DFT results

| compound | space group | system | functional | result |
|---|---|---|---|---|
| cristobalite-like GeSe2 | I-42d | substitutional Pb on the Ge site (PbGe) | r2SCAN+rVV10 | shortest Pb–Se bond length, q = -2 2.82 angstrom; off-center displacement of Pb (charge state -2) 0.58 angstrom |
| As2Se3 | C2/m | substitutional Pb on the As site (PbAs), Wyckoff position 4i, 3-fold coordinated by Se, average bond length 2.47 Å | DD-RSH-CAM | shortest Pb–Se bond length, q = -1 2.84 angstrom; off-center displacement of Pb (charge state -1) 0.46 angstrom |